InGaZnO₄ in the amorphous phase, O vacancy (charge +1; the missing O was bonded to 2 In, 1 Ga and 1 Zn; nearest metals Zn at 2.2 Å, In at 2.2 Å, In at 2.4 Å, Ga at 2.8 Å and Zn at 3.2 Å) | LAK on r2SCAN geometries (remark: not checked against measurements; a learned potential made the glass; it may ionize in a larger cell; this form is never the stable one in HSE06) | overall ESR hyperfine broadening from In, Ga and H nuclei (standard deviation σ) 331.6 mT | standard deviation of the complete electron paramagnetic resonance line shape from hyperfine coupling to all indium, gallium and hydrogen nuclei but the single largest contributor 34.9 mT | spin PR (fraction of the ~170-atom supercell) 0.054
amorphous InGaZnO_x (In/Ga/Zn molar ratio 1/1/2), O vacancy (charge +1; the missing O was bonded to 1 In, 1 Ga and 2 Zn; nearest metals Zn at 1.8 Å, Ga at 1.9 Å, In at 2.2 Å, Zn at 2.4 Å and In at 3.4 Å) | r2SCAN (remark: not checked against measurements; a learned potential made the glass; it may ionize in a larger cell; this form is never the stable one in HSE06) | overall ESR hyperfine broadening from In, Ga and H nuclei (standard deviation σ) 43.5 mT | standard deviation of the complete electron paramagnetic resonance line shape from hyperfine coupling to all indium, gallium and hydrogen nuclei but the single largest contributor 22.0 mT | spin PR (fraction of the ~160-atom supercell) 0.069